DFT results

r2SCAN+D3(BJ) gives Nb3WS8 (R-3m) a density of states within about 0.4 eV of the Fermi level of 0.500 states/eV per atom and a highest zone-centre vibration of the computed cell of 408.8 cm⁻¹. DFT-HSE06 gives A15 Mo3Ge (Pm-3n) a density of states within about 0.4 eV of the Fermi level of 0.394 states/eV per atom. DFT-r2SCAN gives BaAuIn3 (I4mm) (-1% biaxial strain in the (110) plane) a strain normal to the (110) plane of 1.001 %. MS-B86bl gives A15 Zr3Sn a formation energy of -0.43 eV per atom. DFT-PBEsol gives SrCaMgAs2 (Cmc2_1) a formation energy of -1.10 eV per atom. vdW-DF3-opt1 gives YHSeS (Pm) a volume of 22.1 Å³ per atom. DFT-r2SCAN predicts that zinc-blende BeSe (F-43m) has a shear modulus (Hill average) of 56.34 GPa, a Young's modulus (Hill average) of 137.0 GPa, an elastic constant C11 of 134.5 GPa, an elastic constant C12 of 53.08 GPa, an elastic constant C44 of 70.03 GPa and a highest zone-centre vibration of the computed cell of 609.7 cm⁻¹. PBEsol+D3(BJ) gives Zn5S3Te2 (C2) (remark: doubtful: it includes the strain energy of another functional's geometry) a formation energy of -0.61 eV per atom. MS-B86bl gives SrPt2Hg3 (P6/mmm) (+2.25% shear strain between [0001] and [11-20]) a calculated band gap of 0.00 eV. PET-MAD-S 1.6 (machine-learned potential) gives Ge3Sn3Se2Te4 (C2/m) a shear modulus (Hill average) of 21.06 GPa, a Young's modulus (Hill average) of 50.15 GPa, a Poisson's ratio (Hill average) of 0.191, a longitudinal speed of sound in a polycrystal of 3.042 km/s, a transverse speed of sound in a polycrystal of 1.881 km/s and an elastic Debye temperature of 201.3 K. DFT-PBEsol gives ZrCuSn (P-6m2) (remark: doubtful) a resistivity from phonons at 300 K (in the basal plane) of 123.3 μΩ cm, a resistivity from phonons at 300 K (along c) of 80.40 μΩ cm, an electron-phonon coupling constant λ of 0.388 and an electrons' mean free path at 300 K of 5.974 nm. HISS predicts that CsCl-type RhIn (Pm-3m) (+1.6% biaxial strain in the (110) plane, other dimensions held) has a lowest optical phonon at the zone centre (negative if imaginary) of 157.4 cm⁻¹.